According to r2SCAN meta-GGA, an O atom (bonded to 1 In, 1 Ga and 2 Zn; 3.92 Å from the defect) at an O vacancy holding one H (charge +1; as H on metal; the missing O was bonded to 3 Ga and 1 Zn; nearest metals Ga at 2.1 Å, Zn at 2.2 Å, Ga at 2.4 Å, Ga at 2.5 Å and Ga at 3.1 Å) in InGaZnO4 in a low-density amorphous state at 5.53 g/cm³ (remark: such values missed their lab check; a learned potential made the glass; the structure isn't a minimum in HSE06) has a NQCC C_Q for ¹⁷O of -1.92 MHz and a quadrupolar asymmetry of 0.87.